r²SCAN predicts that the neutral Hf vacancy ($\mathrm{V_{Hf}}$) (site 2 of 4) in Hf$_4$NbCN$_4$ (space group R3m) (periodic cell with 30 atoms) has a mean density of states in a window of roughly ±0.4 eV centred on E$_F$ of 0.188 states/eV per atom.
r²SCAN gives the neutral La vacancy ($\mathrm{V_{La}}$) (14-fold site) in La$_3$Rh$_2$ (space group R-3) (periodic cell with 30 atoms) a mean density of states in a window of roughly ±0.4 eV centred on E$_F$ of 0.706 states/eV per atom.